Calculated properties

With r²SCAN, we obtain for an O atom (bonded to 2 In and 1 Ga at 1.84 to 2.16 Å) in amorphous In-Ga-Zn oxide (In:Ga:Zn = 1:3:2) (defect-free, quenched sample 5) (remark: such values missed their lab check; a learned potential made the glass) a ¹⁷O quadrupole coupling constant (C_Q) of 5.79 MHz and a quadrupole asymmetry parameter η of 0.12.